## Cd2NbC2 in #44
WC results
DOS within ~0.2 eV of EF: 0.492 states/eV per atom

## TiSTe, two-dimensional crystal, +2% uniaxial strain along a shortest lattice vector
BLYP results
remark: doubtful
VBM depth below vacuum: 4.7 eV

## rhombohedral BiFeO3 in R3c, at 20 GPa
LDA+U results
directional harmonic mean hole mass ⟨1/mh*⟩⁻¹: 1.009 mₑ
largest on-site spin moment: 4.204 μB
experiment: BiFeO3 (R3c) at ambient pressure: ordered moment = 3.8 μB (for Fe, approximate)

## CrB-type YbSi
optB88-vdW results
DOS within ~0.2 eV of EF: 0.399 states/eV per atom
average electron speed at the Fermi level: 4.162 10⁵ m/s